{"formula": "hexagonal AlN (aluminium nitride)", "sg": "#186", "case": "recoiling N atom, wurtzite phase, primary knock-on atom with 4 Al nearest neighbors, 192-atom simulation cell, T = 0 K, initial velocity along [0.11 0.08 -0.19 -1], 10° from the vector to a nearest neighbor, aimed 0.3 Å wide of the Al atom 1.9 Å ahead", "xc": "r2SCAN molecular dynamics", "remark": "not checked against measurements", "energy stored in the relaxed damage (after a recoil of 51.4 eV) [eV]": 9.56}
{"formula": "Si3N4 (trisilicon tetranitride)", "case": "recoiling N atom, β-Si3N4 lattice, site off the triad axes, 3-fold coordinated by Si, cell size 182 atoms, temperature 0 K, [-0.28 -0.4 0.68 1] knock-on aimed 27° off a bonded neighbour, N atom at a lateral offset of 0.5 Å and a forward distance of 2.8 Å, one event with 27.1 eV transferred to the struck atom", "xc": "DFT-r2SCAN", "remark": "not checked against measurements", "energy stored in the relaxed damage [eV]": 10.11}